| Formula | Symmetry | Functional | Remark | ΔH_mix relative to LaIr2 (Fd-3m) and LaCo2 (Fd-3m) [meV per atom] |
|---|---|---|---|---|
| La2CoIr3 | R-3m | hybrid DFT (HSE06) | doubtful: the cells may be in different spin or electronic states, so their differences needn't come from the stated change | 78.07 |